Computed values

We ran PBEsol ΔSCF on HSE06 geometries on the mean line of the regular Si atoms inside the amorphous SiO2 in a stack of N-incorporated SiO$_{2}$ on the polar surfaces of 4H-SiC (remark: one small model of the interface; includes this model's interface dipole) and found that its Si 2p XPS peak position in binding energy (4H-SiC VBM at zero, calibrated to one measured peak) is 102.29 eV.

When the mean line of the regular Si atoms inside the Si in a stack of Si(110)–SiO$_{2}$ interface model 2 is calculated with PBEsol ΔSCF on HSE06 geometries (remark: one small model of the interface), the Si 2p core-level binding energy referenced to the VBM of silicon and calibrated against one experimental peak is 99.60 eV.

We ran r2SCAN ΔSCF on a Si atom (bonded to 4 O at 1.60 to 1.68 Å; 3.1 Å into the amorphous SiO2 from the electrode's outer plane) in a stack of a-HfO$_{2}$/a-SiO$_{2}$ capacitor with TiN(001) top and bottom electrodes and an extra 1.7 O atoms per nm² (remark: atoms' shifts narrowly missed their lab check; one small model of the interface; the oxide's binding energies are probably too high) and found that its Fermi-level-referenced Si 2p binding energy (calibrated with one measured line) is 103.38 eV.

When the mean line of the regular Si atoms inside the amorphous SiO2 on the channel's upper face in a stack of aluminum-doped HfO$_{2}$/SiO$_{2}$ on (001) silicon is calculated with HSE06 ΔSCF (remark: one small model of the interface; includes this model's interface dipole), the Si 2p core-level binding energy referenced to the VBM of silicon and calibrated against one experimental peak is 102.62 eV.

When a Si atom (bonded to 4 O at 1.61 to 1.65 Å; 5.5 Å into the amorphous SiO2 from the electrode's outer plane) in a stack of TaN(001)/a-SiO$_{2}$/TaN(001) stack with 4.0 extra O atoms per nm² is calculated with LAK ΔSCF on r2SCAN geometries (remark: atoms' shifts narrowly missed their lab check; one small model of the interface; the oxide's binding energies are probably too high), the Fermi-level-referenced Si 2p binding energy (calibrated with one measured line) is 104.03 eV.

We ran PBEsol ΔSCF on HSE06 geometries on the mean line of the regular Si atoms inside the Si0.75Ge0.25 in a stack of SiO$_{2}$ on Si$_{0.75}$Ge$_{0.25}$(001) pseudomorphic to Si (remark: one small model of the interface; the alloy is an ordered stand-in) and found that its binding energy E$_{b}$ of silicon 2p electrons from the top of the Si$_{0.75}$Ge$_{0.25}$ valence band, anchored to one experimental line is 99.84 eV.

When the mean line of the regular Si atoms inside the amorphous SiO2 in a stack of SiO$_{2}$ (amorphous) on Ga$_{2}$O$_{3}$($\bar{2}$01) (β phase) is calculated with HSE06 ΔSCF (remark: one small model of the interface), the core-level Si 2p binding energy (from the valence band maximum of β-Ga2O3, calibrated to one measured line) is 100.31 eV.